First-principles data

With r2SCAN, we obtain for a Si dangling bond (backed by three Si, a centre of the Pb family) with added F near the interface of Si2N2O on Si(001) (0.9 Å into the Si from interface 1) (remark: one site in one model; the site was built around H, so may be tight; a lower structure may be missing; not checked against measurements) a binding energy (positive if bound) relative to interstitial F 8.0 Å into the Si (Fermi level at the VBM of Si) of 2.48 eV, a binding energy (positive if bound) relative to interstitial F 8.0 Å into the Si (Fermi level at mid-gap of Si) of 2.86 eV and a binding energy (positive if bound) relative to interstitial F 8.0 Å into the Si (Fermi level at the CBM of Si) of 2.85 eV.
Calculations on Ni on In's site at the P core of the perfect 60° dislocation in InP (indium phosphide) (F-43m) (Burgers vector 1/2⟨110⟩, line along ⟨110⟩, glide plane (111), core structure: glide set, with a 5/7 ring and a single period, one defect per 16.7 Å of line) with HSE06 on r²SCAN geometries (remark: the same calculation in r2SCAN missed its lab check in Si; includes the potential of a charged line, which depends on the cell) yield a binding energy to the dislocation (positive if they attract, Fermi level 0.81 eV above the valence band) of 1.03 eV and a binding energy to the dislocation (positive if they attract, Fermi level 1.2 eV above the valence band) of 0.25 eV.